First-principles data

Within HSE, C on Zr's site in HfZrO4 (Cmmm) (with the pure elements as reservoirs) (remark: a hybrid suits this metal reservoir poorly; not checked against measurements) is found to have a defect formation enthalpy with the Fermi energy at midgap of 9.38 eV, a favoured charge state with the Fermi energy at the middle of the band gap of 0.00 e, a defect formation energy at the valence band maximum (q = +4) of 5.53 eV, a defect formation energy at the valence band maximum (q = 0) of 9.38 eV and a defect formation energy at the valence band maximum (q = -2) of 18.58 eV.
Within rev-vdW-DF2 with HSE06 band edges, the As(In) defect in c-indium sesquioxide (8a site, 6-fold coordinated by O, average neighbour distance 2.18 Å, with elemental reservoirs) (remark: a lower state may be missing; not checked against measurements) is found to have a defect formation enthalpy with the Fermi energy at midgap of -0.30 eV and a favoured charge state with the Fermi energy at the middle of the band gap of 2 e.
Interstitial As in cubic SrTiO3 (Pm-3m) (in the growth that favours it most, with chemical potentials relative to the elements of 0 eV for As) was studied in r²SCAN with HSE06 band edges (remark: a lower state may be missing; not checked against measurements), where its defect formation enthalpy with the Fermi energy at midgap equals 3.28 eV.
The C(Hf) defect in monoclinic hafnium dioxide (chemical potentials referenced to the elemental phases) was studied in rev-vdW-DF2 with HSE06 band edges (remark: not checked against measurements), where its defect formation enthalpy with the Fermi energy at midgap equals 9.04 eV and its favoured charge state with the Fermi energy at the middle of the band gap equals 0.00 e.
The Co(Al) defect in Al7InN8 (Cm) (ordered alloy, 4b site with 4 N nearest neighbors at an average distance of 1.89 Å, chemical potentials set to those of the pure elements) was studied in r²SCAN with HSE06 band edges (remark: not checked against measurements), where its defect formation enthalpy with the Fermi energy at midgap equals 4.54 eV and its favoured charge state with the Fermi energy at the middle of the band gap equals 0.00 e.
Cd on Al's site in zinc-blende AlAs (F-43m) (with the pure elements as reservoirs) was studied in HSE (remark: not checked against measurements), where its defect formation enthalpy with the Fermi energy at midgap equals 1.36 eV, its favoured charge state with the Fermi energy at the middle of the band gap equals -1 e, its defect formation energy at the valence band maximum (q = 0) equals 1.94 eV and its defect formation energy at the valence band maximum (q = -1) equals 2.41 eV.
Within HSE, the O(N) defect in alpha-trisilicon tetranitride (6c site, 3 silicon neighbours, average distance 1.73 Å, chemical potentials fixed at the pure-element values) (remark: not checked against measurements) is found to have a defect formation enthalpy with the Fermi energy at midgap of -0.62 eV, a favoured charge state with the Fermi energy at the middle of the band gap of 1 e, a defect formation energy at the valence band maximum (q = +1) of -3.69 eV and a defect formation energy at the valence band maximum (q = -1) of 4.53 eV.
Sn on Sc's site in ScAl7N8 (Cm) (an ordered alloy, with the pure elements as reservoirs) was studied in rev-vdW-DF2 with HSE06 band edges (remark: not checked against measurements), where its defect formation enthalpy with the Fermi energy at midgap equals 3.76 eV and its favoured charge state with the Fermi energy at the middle of the band gap equals 1 e.